First-principles data

The reaction O-H* + HfCp(NMe2)3 → O-Hf(C5H5)(NMe2)2* + HNMe2 (HfCp(NMe2)3 = (cyclopentadienyl)tris(dimethylamido)hafnium) at a full inhibitor layer of benzenethiol (bound by PhSH + OH* → C6H5S* + H2O; 4.2 per nm²), less one molecule per cell, on OH-terminated amorphous HfO2 (6.7 OH nm⁻²) (A = 1.19 nm², P = 10 Pa) was studied in transition-state theory on ωB97M-V//r2SCAN+rVV10 (remark: not checked against measurements; a surface atom is drawn up, over an unknown barrier; from a constrained structure, not a true saddle; one patch of a glass that a learned potential made; the true top may be higher; with estimated vibrations), where its Arrhenius activation energy referenced to the adsorbed state at 250 °C equals 0.80 eV, its log10(k/s⁻¹) from the adsorbed state at 250 °C equals 0.4, its log10 of the back-reaction rate constant in s⁻¹ at 250 °C equals 6.3 and its log10 of the probability of reaction per gas-surface collision at 250 °C equals -9.2.
Within r2SCAN meta-GGA, C15 YNi2 (cell and coordinates from the r²SCAN meta-GGA) is found to have a ρ₀λ product (constant mean free path approximation) of 22.5 ×10⁻¹⁶ Ω m².
Within HSE06 on r2SCAN geometries, an In atom (bonded to 5 O and 1 H; to 6 O without the defect; 2.02 Å from the defect) at an O vacancy holding two H (charge 0; as two H on metals; the missing O was bonded to 2 In and 2 Zn; nearest metals Zn at 2.0 Å, In at 2.1 Å, In at 2.2 Å, Zn at 2.5 Å and Zn at 3.4 Å) in amorphous In-Ga-Zn oxide (In:Ga:Zn = 2:1:1) (remark: such values missed their lab check, which had only other elements; a learned potential made the glass) is found to have an indium-115 quadrupolar coupling C_Q of -114 MHz.
Within RPBE//rev-vdW-DF2, the conversion of adsorbed Ru(CH2CHCHCH2)(CO)3 and adsorbed oxygen into adsorbed Ru(CH2CHCHCH2)(CO)2 and adsorbed CO2 on Ru(0001) (remark: this method puts whole depositions too far uphill) is found to have a reaction energy with each species adsorbed separately of 1.13 eV.